Simulation summary

| compound | symmetry | system | functional | remark | anisotropic component (A∥ − A_iso)/2 of the ⁹¹Zr hyperfine tensor [MHz] |
|---|---|---|---|---|---|
| monoclinic ZrO2 | P2_1/c, no. 14 | (N_O–Ga_Zr) defect complex, charge +1, spin 1/2, on the O site with 3 Zr at a mean 2.09 Å, about C1 symmetry, nucleus: Zr with 7 O at 2.01 to 2.38 Å and 1 N at 2.95 Å, 2.95 Å from the atom with the most spin | r2SCAN on HSE06 geometries | this charge is never the stable one; the isotropic part lacks core polarization; in a test radical the isotropic part was over 25% off the all-electron value | -1.82 |